Simulation summary

At the r2SCAN+rVV10 on rev-vdW-DF2 geometries level, an ordered monolayer of C6H6O (R-OH → RO* + ½ H2, R = phenyl) on clean Al(111) (molecules packed at 4.15 per nm², 2 to a cell) (remark: this kind of calculation missed its lab check; such changes were mostly too negative; a thicker slab binds a little more weakly) shows a work function shift ΔΦ on coating of -0.26 eV.